DFT results

Si-I, copper substitutional (Cu_{Si}), charge -2, spin 1/2, about Cs symmetry, nucleus: Si with 1 Cu at 2.31 Å and 3 Si at 2.34 to 2.37 Å, with the most spin by r2SCAN on HSE06 geometries -> spin-up minus spin-down electron count in the atom's Voronoi cell 0.214 electrons
monoclinic HfO2 (P21/c), Cr on Hf's site, charge +2, spin 1, about C1 symmetry, nucleus: Cr with 6 O at 1.65 to 2.18 Å, part of the defect and with the most spin by HSE (remark: a lower, rearranged state exists) -> spin-up minus spin-down electron count in the atom's Voronoi cell 1.173 electrons, s contribution to the site's PAW-sphere spin magnetisation 0.008 electrons, spin-up minus spin-down p occupation in the atom's PAW sphere 0.013 electrons, d-projected spin magnetization within the atom's PAW sphere 1.158 electrons
4H-SiC (P63mc), B on C's site, 4H polytype, charge +1, spin 1, on the quasi-cubic site of C, about Cs symmetry, nucleus: Si with 3 C at 1.88 to 1.89 Å and 1 B at 1.93 Å, 1.93 Å from the atom with the most spin by PBEsol on HSE06 geometries (remark: the ground state is unsure) -> spin-up minus spin-down electron count in the atom's Voronoi cell 0.008 electrons
sinoite (N2OSi2), oxygen–silicon divacancy (v_{O}–v_{Si}), charge -1, spin 1/2, about C1 symmetry, nucleus: Si with 1 O at 1.64 Å and 3 N at 1.69 to 1.76 Å, 1.69 Å from the atom with the most spin by DD-PBE0 on HSE06 geometries -> spin-up minus spin-down electron count in the atom's Voronoi cell 0.007 electrons